First-principles data

Task: estimate the LDA result for a parallel bilayer of BN sliding from Ab Bc to Ab Ca stacking (sites lettered from the bottom, anions in capitals) (remark: not checked against measurements).
Answer: shear domain wall energy γDW from the Frenkel-Kontorova model 0.747 eV/nm, tensile domain-wall energy per unit length in the FK model 1.209 eV/nm and FK-model width of a tensile domain boundary 10.55 nm

Task: estimate the rev-vdW-DF2 result for a parallel-aligned WSe2 bilayer undergoing in-plane interlayer translation from AbA BcB to AbA CaC registry (with +4% biaxial strain applied, stacking notation starts at the bottom, capitals mark anions) (remark: not checked against measurements; sensitive to the choice of valence shells).
Answer: shear domain wall energy γDW from the Frenkel-Kontorova model 0.886 eV/nm, tensile domain-wall energy per unit length in the FK model 1.394 eV/nm and FK-model width of a tensile domain boundary 5.46 nm

Q: What does r²SCAN+rVV10 give for anti-aligned bilayer ZrSe2 under interlayer sliding (initial stacking AbC AcB, final stacking AbC BaC) (with -2% biaxial strain applied, stacking notation starts at the bottom, capitals mark anions) (remark: not checked against measurements)?
A: The shear domain wall energy γDW from the Frenkel-Kontorova model is 0.650 eV/nm, the tensile domain-wall energy per unit length in the FK model is 1.042 eV/nm and the FK-model width of a tensile domain boundary is 7.45 nm.

Task: estimate the optB86b-vdW result for an antiparallel bilayer of SnS2 sliding from AbC AcB to AbC BaC stacking (under a vertical pressure of 8 GPa, sites lettered from the bottom, anions in capitals) (remark: not checked against measurements; sensitive to the choice of valence shells).
Answer: shear domain wall energy γDW from the Frenkel-Kontorova model 1.610 eV/nm, tensile domain-wall energy per unit length in the FK model 2.609 eV/nm and FK-model width of a tensile domain boundary 2.56 nm